Simulation summary

When a surface Ir atom (bonded to O and 9 Ir, and to Si of the adsorbate; 1.2 Å below the adsorbate-free surface's top heavy atom) beside intact adsorbed SiHCl3 on (2×2)-O_fcc/Ir(111) at θ_O = 0.25 (coverage 0.98 per nm²) is calculated with PBEsol ΔSCF on r2SCAN+rVV10 geometries (remark: its lab check passed, but had no case like this; partly dissociated, with a bond stretched by over 18%; at best metastable, as a reacted form is lower), the Ir 4f7/2 core-level binding energy (CLBE, Fermi-level reference, aligned to one measured peak) is 60.68 eV and the E$_{B}$(Ir 4f7/2) − E$_{B}$(substrate Ir 4f7/2) is -0.13 eV.